DFT results

V_O + H near the SiO2/GaN(1-100) interface, z = 0.7 Å into amorphous SiO2, with z = 0 at interface 1 by DFT (r2SCAN) (remark: one site in one model; shallow levels aren't counted) -> stable charge across the gap of GaN 1 e
interstitial H near the interface of Al2SiO5 on GaN(0001), 2.5 Å into the amorphous Al2SiO5 from interface 1, the Ga face, (0001), of GaN against Al2SiO5, bonded to 1 O at charge +1, bonded to 1 Al + 1 Si at charge -1 by hybrid DFT (HSE06) (remark: one site in one model; shallow levels aren't counted) -> stable charge across the gap of GaN 1 e
near-interface Ga dangling bond (3 × N back bonds) with OH added, Si3N4 on polar GaN faces, in the GaN, 0.6 Å away from interface 1 with Si3N4, gallium face (0001) by HISS (remark: one site in one model; shallow levels aren't counted; a lower structure may be missing; its depth differs with its charge) -> stable charge across the gap of GaN 0.00 e
substitutional Si on the Ga site near the interface of Al0.25Ga0.75N grown pseudomorphically on GaN(0001), in the GaN, 3.6 Å away from interface 1 with Al0.25Ga0.75N, gallium face (0001) by TASK (remark: one site in one model; shallow levels aren't counted) -> stable charge across the gap of GaN 1 e